{"formula": "orthorhombic Ba2Ti2PN3", "sg": "Imma, #74", "xc": "HSE", "remark": "doubtful: it includes the strain energy of another functional's geometry", "E_form [eV/atom]": -1.27}
{"formula": "hexagonal SrPd6Si4", "sg": "P-6m2, #187", "xc": "r²SCAN", "DOS within ~0.4 eV of E_F [states/eV per atom]": 0.360}